CdPbCl6 [R-3, rhombohedral] by DD-r2SCANH -> theoretical band gap 2.8 eV
As4Se2S3 [C2/c, monoclinic], [100] axis strained uniaxially by -2.4% by r2SCAN+rVV10 -> mean electron mass 0.54 m_e
Y5Sn3 [P63/mcm] by PBEsol -> density of states within about 0.4 eV of the Fermi level 0.701 states/eV per atom
ZrTiCo2 [Fm-3m, cubic] by r2SCAN+SOC -> net moment 0.5 μB/atom
AlN [F-43m] by LAK (remark: doubtful) -> hole mass (harmonic mean over directions) 0.711 m_e
Nb2W2CN2 [C2], C2 order by r2SCAN+SOC (remark: doubtful: it includes the strain energy of another functional's geometry) -> energy of formation -0.5 eV/atom
RuPt [Pmma, orthorhombic] by BEEF-vdW -> volume 15 Å³/atom
Zr2Ir2Zn [P4/mbm, tetragonal] by AM05 -> density of states within about 0.2 eV of the Fermi level 0.820 states/eV per atom